Simulation summary

[r2SCAN] NaClO4 (sodium perchlorate) (Pnma): energy separation between the two highest valence bands = 0.00 eV
[r2SCAN] W5V4Ta (P4/mmm): unscreened plasma frequency = 6.88 eV, rms electron group velocity at EF = 5.63 ×10⁵ m/s, ρ0λ product = 6.79 ×10⁻¹⁶ Ω m², plasma frequency along the direction where it is lowest = 5.98 eV, ωp,max = 7.28 eV, resistivity scaling figure of merit ρλ for the best axis = 5.96 ×10⁻¹⁶ Ω m²
[r2SCAN+rVV10] AgCsTeS3 (P21/c): C11 = 30.3 GPa, C12 = 14.8 GPa, C13 = 14.4 GPa, C22 = 41.4 GPa, C23 = 9.8 GPa, C33 = 33.6 GPa
[r2SCAN shifted to the HSE06 gap] Nd2HgO4 (C2/m): refractive index n along [010] at λ = 589 nm = 2.05, refractive index at 589 nm for light polarized at 57° to a = 2.06, 589 nm refractive index for polarization 26° off the c-axis = 2.20
[r2SCAN+U] NpU2Rb3O9 (P-3m1): n(Rb 4p) per atom summed over filled states = 5.9, Rb 4p-band center vs. VBM (occupied states) = -9.75 eV, n(U 6d) per atom summed over filled states = 1.6, U 6d-band center vs. VBM (occupied states) = -3.68 eV, n(U 5f) per atom summed over filled states = 2.5, U 5f-band center vs. VBM (occupied states) = -1.52 eV
[r2SCAN] V2TaAg2Se6 (C2/m): effective hole mass parallel to b = 1.8 m₀, hole effective mass at 13° from [10−1] = 1.8 m₀, hole effective mass at 11° from [101] = 2.1 m₀
[r2SCAN+rVV10] ZrMnKSe3 (Cmcm): N_3d(EF) of Mn in states/(eV·Mn atom) = 0.34, N_4d(EF) of Zr in states/(eV·Zr atom) = 1.03, N_4p(EF) of Se in states/(eV·Se atom) = 0.063
[r2SCAN+rVV10] C10H12N2O6SZn (C2/c): H–O nearest-neighbor distance = 0.99 Å, H–C nearest-neighbor distance = 1.08 Å, N–C nearest-neighbor distance = 1.33 Å, O–S nearest-neighbor distance = 1.48 Å, Zn–O nearest-neighbor distance = 2.06 Å